Calculated properties

LuMgAl3Te3S4 (P-3m1)
functional: HSE06+D3
magnetization M: 0.00 μB per atom

GeNb2Te4 (C2/m)
functional: r²SCAN+rVV10
magnetization M: 0.00 μB per atom

Pt3Sn5 (I4/m)
functional: DFT-r2SCAN
magnetization M: 0.00 μB per atom

Hf3Ge2B4 (P-3m1)
functional: DFT-r2SCAN
magnetization M: 0.00 μB per atom

BiNb3O10 (Fddd)
functional: DFT-r2SCAN
magnetization M: 0.00 μB per atom

LaScO3 (R-3c)
functional: r²SCAN+U
magnetization M: 0.00 μB per atom

Sc2Rh3Hg2 (I4/mmm)
functional: DFT-r2SCAN
magnetization M: 0.00 μB per atom

Li3TlGa2O6 (Pmc21)
functional: r²SCAN+rVV10
magnetization M: 0.00 μB per atom